Computed values

crystal; space group; method; theoretical band-gap energy [eV]; experiment
ordered Cs0.5K0.5TlCl4; I-4; r2SCAN+rVV10; 2.9; -
F2Li2MnO8P2V; P-1; HSE06 hybrid DFT; 2.5; -
BBaNaSe3; C2/m; HSE06 hybrid DFT; 2.6; -
Sr2Mg6Zn; C2/m; r2SCAN meta-GGA; 0.0; -
ordered Rb0.5K0.5NaS; P4mm; HSE06 hybrid DFT; 3.5; -
CeThPu2N4; P2/m; HSE06 hybrid DFT; 0.0; -
NiPt; I4/mmm; HSE06 hybrid DFT; 0.0; Pt0.5Ni0.5 (alloy, disordered fcc, Fm-3m): band gap = 0 eV (a metal, no gap)
At3Fr2Rb; P-3m1; HSE06 hybrid DFT; 3.8; -
ordered Rb0.5Na0.5TlBr4; I-4; HSE06 hybrid DFT; 2.6; -
Ni5MnSe8; F-43m; HSE06 hybrid DFT; 0.0; -
Am6NpO12; R-3; HSE06 hybrid DFT; 1.3; -
PaIBr3; C2/m; HSE06 hybrid DFT; 2.7; -
C11H14O4; P21; r2SCAN+rVV10; 4.5; -
CaPdCd; Pnma; r2SCAN meta-GGA; 0.0; -
IrLaMg; Pnma; r2SCAN meta-GGA; 0.0; -
La3NPtTe; P21/m; HSE06 hybrid DFT; 0.0; -
HfLa2MgO6; P21/c; HSE06 hybrid DFT; 6.2; -
Cs4O5U; I4/m; HSE06 hybrid DFT; 3.8; -
K2Mn3S4; P2/c; r2SCAN meta-GGA; 2.1; -
GaLa5; C2/m; r2SCAN meta-GGA; 0.0; -
S2Sn3Te; Immm; r2SCAN+rVV10; 0.0; -
InPd8Sn2; C2/m; r2SCAN meta-GGA; 0.0; -
O4RhV; I41md; HSE06 hybrid DFT; 1.3; -
HLuS; P-6m2; HSE06 hybrid DFT; 2.3; -